Calculated properties

| formula | theory | remark | segregation energy from the energetically most favorable site in bulk molybdenum (negative if exothermic) [eV] |
|---|---|---|---|
| N diffusion along the Σ5 (210)[001] symmetric tilt grain boundary in bcc Mo | r2SCAN | this method missed its lab check | -2.26 |